Computed values

With r2SCAN+rVV10, we obtain for Al<sub>2</sub>Cd<sub>5</sub>Te<sub>8</sub> in I-4m2 a V/N of 33.3 Å³ per atom.

With r2SCAN+rVV10, we obtain for HgLi<sub>2</sub>SiSe<sub>4</sub> in I-42m (remark: with most of the surface rearranged) a Wulff shape elongation of 1, a flatness of the crystal's equilibrium form of 1.06, a percentage of total facet area from the dominant form in the equilibrium morphology of 52 %, a mean surface energy of the equilibrium morphology of 0.48 J/m2, a 5 nm particle formation energy of -0.736 eV atom⁻¹ and an ECS sphericity of 0.95.